Relaxed structures from a DFT study of a free-standing 0.72 nm thick (10-10) film of Re (P63/mmc); 6 atomic layers, both faces Re-terminated and cut 0.80 Å above the next layer

They can include metastable forms, forms that only their symmetry keeps from distorting, and reference structures, such as a clean host or a free molecule. Many lattices were held, and may come from another functional.

A film (6 Re atoms), relaxed in PBEsol:
6
Lattice="2.7583 0 0 0 4.462 0 0 0 20.6" pbc="T T F"
Re 1.379 3.346 7.651
Re 0 1.115 8.32
Re 0 3.346 9.906
Re 1.379 1.115 10.694
Re 1.379 3.346 12.28
Re 0 1.115 12.949

A film (6 Re atoms), relaxed in r2SCAN:
6
Lattice="2.7583 0 0 0 4.462 0 0 0 20.6" pbc="T T F"
Re 1.379 3.346 7.633
Re 0 1.115 8.313
Re 0 3.346 9.9
Re 1.379 1.115 10.7
Re 1.379 3.346 12.287
Re 0 1.115 12.967
